First-principles data

Within r2SCAN meta-GGA, rhombohedral CuTiO2 (R3m) is found to have a formation energy per atom of -1.89 eV/atom.
HfTi3Si4 (Pmmm) was studied in GGA-PBE (remark: doubtful: it includes the strain energy of another functional's geometry), where its formation energy per atom equals -0.48 eV/atom.
trigonal TaGeC2 (P3m1) (P3m1-type order, 38% pairs of dissimilar atoms) was studied in DFT-LDA, where its formation energy per atom equals 0.34 eV/atom.
Mg2CdCaTe4 (Cm) was studied in SevenNet-0 (machine-learned potential), where its formation energy per atom equals -0.92 eV/atom.
Within PET-OMat-S (machine-learned potential), Pb7S4Se3 (R-3m) (R-3m order with 29% unlike pairs) is found to have a formation energy per atom of -0.56 eV/atom.
Within DFT-LDA, orthorhombic BiSbSe3 (Immm) is found to have a formation energy per atom of -0.13 eV/atom.
Within GGA-PBE, rhombohedral PtGe3SSe3 (R3m) is found to have a formation energy per atom of -0.11 eV/atom.
Within SCAN, ZrTi2N3 (P-3m1) is found to have a formation energy per atom of -1.94 eV/atom.
trigonal Ga4TeSe2S (P3m1) was studied in PBE+D3(BJ), where its formation energy per atom equals -0.50 eV/atom.
Within GGA-PBE, orthorhombic In2GaPSb2 (Imm2) is found to have a formation energy per atom of -0.13 eV/atom.
Fe7Mn (P-6m2) was studied in GGA-PBEsol, where its formation energy per atom equals -0.03 eV/atom.
orthorhombic GeSc2Se2Te2 (Imm2) was studied in r2SCAN meta-GGA, where its formation energy per atom equals -1.12 eV/atom.
Within r2SCAN meta-GGA, monoclinic InGaPAs (Pm) (remark: doubtful: it includes the strain energy of another functional's geometry) is found to have a formation energy per atom of -0.40 eV/atom.
hexagonal ordered InSe0.5S0.5 (P63mc) was studied in PBE+D3(BJ), where its formation energy per atom equals -0.52 eV/atom.
Within MACE-MPA-0 (machine-learned potential), orthorhombic ordered Hf0.5Ti0.5S2 (Cmmm) is found to have a formation energy per atom of -1.30 eV/atom.
Within r2SCAN+D4, trigonal In2O3 (P-3m1) is found to have a formation energy per atom of -1.74 eV/atom. Measurements on In2O3 (Ia-3) find a formation enthalpy of -931.6 kJ/mol (298 K).
rhombohedral Ta3Co8Al (R3m) was studied in PET-OMat-S (machine-learned potential), where its formation energy per atom equals -0.24 eV/atom.
Within GGA-PBE, orthorhombic Ni3Pd (Pmmn) is found to have a formation energy per atom of 0.05 eV/atom.
tetragonal Ga2AlSb3 (I-4m2) was studied in revPBE, where its formation energy per atom equals -0.19 eV/atom.
Within rev-vdW-DF2, monoclinic Sn2Ge2SeTe3 (Pm) is found to have a formation energy per atom of -0.21 eV/atom.
Within rev-vdW-DF2, hexagonal ZrMoS4 (P-6m2) is found to have a formation energy per atom of -1.19 eV/atom.
Ti2PtNiSi4 (Pm) was studied in GGA-PBE (remark: doubtful: it includes the strain energy of another functional's geometry), where its formation energy per atom equals -0.48 eV/atom.
Within GGA-PBE, tetragonal ordered Hf0.5Zr0.5O2 (P-4m2) is found to have a formation energy per atom of -3.43 eV/atom.
Within GGA-PBE, rhombohedral Ga2SbCl (R-3m) (remark: doubtful: it includes the strain energy of another functional's geometry) is found to have a formation energy per atom of -0.18 eV/atom.
Within PET-MAD-S 1.6 (machine-learned potential), trigonal ordered ZnS0.5Te0.5 (P3m1) (P3m1-type order, 38% pairs of dissimilar atoms) is found to have a formation energy per atom of -0.73 eV/atom.
Within LAK, orthorhombic Al3B3N5Sb (Amm2) (remark: doubtful: it includes the strain energy of another functional's geometry) is found to have a formation energy per atom of -0.36 eV/atom.
cubic LiCaHgAl (F-43m) was studied in SevenNet-l3i5 (machine-learned potential), where its formation energy per atom equals -0.26 eV/atom.
Within GGA-PBE, B2 RuNb is found to have a formation energy per atom of -0.17 eV/atom.
trigonal Mg6S3Te2Se (P31m) was studied in GGA-PBEsol (remark: doubtful: it includes the strain energy of another functional's geometry), where its formation energy per atom equals -1.14 eV/atom.
cubic Pb2TiMoO6 (Fm-3m) was studied in DFT-LDA (remark: doubtful: it includes the strain energy of another functional's geometry), where its formation energy per atom equals -2.28 eV/atom.
ScPb2TaS6 (Fm-3m) was studied in PET-OMat-S (machine-learned potential), where its formation energy per atom equals -0.79 eV/atom.
rhombohedral ordered In0.625Al0.375P (R3m) (R3m-type order, 38% pairs of dissimilar atoms) was studied in SevenNet-0 (machine-learned potential), where its formation energy per atom equals -0.35 eV/atom.